First-principles data

PBEsol+D4+SOC gives Ra2SeF2 (I4/mmm) an E<sub>form</sub> of -3.05 eV atom⁻¹. hybrid DFT (HSE06) predicts that ordered CdS<sub>0.25</sub>Se<sub>0.5</sub>Te<sub>0.25</sub> (P3m1, no. 156) has a calculated bandgap of 0.89 eV. hybrid DFT (HSE06) predicts that MnSnF<sub>6</sub> (P-1, no. 2) (remark: not the ground state) has a softest optical mode frequency at q = 0 (negative if unstable) of 53.88 cm-1. DFT (PBEsol) predicts that ordered RbHg<sub>0.5</sub>Zn<sub>0.5</sub>F<sub>3</sub> (Fm-3m, no. 225) has a cell volume per atom of 16.1 Å^3/atom. PET-OMAD-S (machine-learned potential) predicts that RbPbIrH6 (P3m1) has an E<sub>form</sub> of -0.19 eV atom⁻¹. DFT (PBEsol) predicts that SrSbBiO<sub>6</sub> (P312, no. 149) has a single-crystal elastic constant C13 of 49.78 GPa, a single-crystal elastic constant C33 of 90.12 GPa, a single-crystal elastic constant C44 of 38.18 GPa, a ν (Hill average) of 0.296, an aggregate compressional wave velocity V<sub>P</sub> of 4.804 km s⁻¹ and an aggregate shear-wave velocity V<sub>S</sub> of 2.585 km s⁻¹. DFT-LDA predicts that calcium pyrovanadate (C2/m, no. 12) has a cell volume per atom of 14.1 Å^3/atom. PET-OMat-S (machine-learned potential) gives ordered Hg<sub>0.25</sub>Cd<sub>0.25</sub>Zn<sub>0.5</sub>Se (Pmm2, no. 25) an E<sub>form</sub> of -0.54 eV atom⁻¹. hybrid DFT (HSE06) gives Ca<sub>2</sub>CN<sub>2</sub>F<sub>2</sub> (P-3m1, no. 164) a calculated bandgap of 5.32 eV. DFT (PBEsol) predicts that NiAu<sub>4</sub>Ag (P4/mmm, no. 123) has a N(E) within ~0.2 eV of E<sub>F</sub> of 0.463 states/eV per atom. PBEsol+DMFT predicts that VSnS<sub>2</sub>Se<sub>2</sub> (P-3m1, no. 164) ((0001) biaxial strain, ε = +2%) has a maximum PM-phase persistent d-shell moment of 1.091 Bohr magnetons, a largest instantaneous d-shell magnetic moment of 2.027 Bohr magnetons and a quasi-particle mass in units of the bare band mass of 2.026. DFT (r2SCAN) predicts that Mg3BN3 (P4/mmm) (started as Pmmm) has a relative energy E<sub>rel</sub> (reference: P4/mmm structure) of 0.00 meV atom⁻¹. hybrid DFT (HSE06) predicts that IrCo<sub>7</sub> (Fm-3m, no. 225) has an E<sub>form</sub> of -0.24 eV atom⁻¹. Experimentally, LaCuO3 (R-3c) has a = 5.499, c = 13.217 Å (trigonal). DFT (r2SCAN) gives rhombohedral perovskite LaCuO<sub>3</sub> an a of 5.487 angstrom, a lattice parameter c of 13.18 angstrom, a density of 7.263 g/cm³, an average nearest-neighbor distance ⟨d<sub>NN</sub>⟩ of 2.052 angstrom and an average distance d<sub>avg</sub> from La to the 9 nearest atoms of 2.640 angstrom. DFT (r2SCAN) predicts that Sn<sub>2</sub>GeSTe<sub>2</sub> (P3m1, no. 156) (8 GPa) (remark: without LO-TO splitting) has a highest optical phonon frequency at Γ of 220 cm-1. hybrid DFT (HSE06) gives HfW<sub>2</sub>VC<sub>4</sub> (I4/mmm, no. 139) a calculated bandgap of 0.00 eV.